DFT results

compound & space group & method & remark & heat of formation [eV/atom] \\
\hline
rhombohedral La$_{4}$Sn$_{3}$ & R$\bar{3}$ & PBEsol & - & -0.76 \\
Zr3TiPt4Pd8 & I4/mmm & r²SCAN+SOC & doubtful: it includes the strain energy of another functional's geometry & -0.89 \\
cubic GaNi$_{2}$Al & Fm$\bar{3}$m & LDA & - & -0.57 \\
rhombohedral Mg$_{3}$Al$_{2}$S$_{6}$ & R3 & PET-OMAD-S (machine-learned potential) & - & -1.24 \\
monoclinic Sn$_{4}$GeSSe$_{9}$ & Cm & PET-OMat-S (machine-learned potential) & doubtful: it includes the strain energy of another functional's geometry & -0.28 \\
hexagonal SrGa$_{2}$P$_{2}$ & P6$_{3}$/mmc & PBEsol+D3(BJ) & - & -0.71 \\
trigonal Ta$_{2}$MoS$_{2}$Se$_{4}$ & P3m1 & rev-vdW-DF2 & - & -0.83 \\
orthorhombic CdSiSbAs & I2$_{1}$2$_{1}$2$_{1}$ & BEEF-vdW & - & 0.01 \\
trigonal Ba$_{3}$ScMn$_{2}$O$_{9}$ & P$\bar{3}$m1 & PBEsol & - & -2.60 \\
rhombohedral Sn$_{2}$Cd$_{3}$Se$_{3}$Te$_{2}$ & R3m & r2SCAN & - & -0.40 \\
tetragonal NbIr$_{2}$Al$_{5}$ & I4/mmm & SCAN+rVV10 & - & -0.81 \\
tetragonal ZrHfCu & P4/mmm & WC & doubtful: it includes the strain energy of another functional's geometry & -0.13 \\